r2SCAN+rVV10 run on InCl (space group P4/nmm), (221) surface finished: surface energy = 0.27 J/m2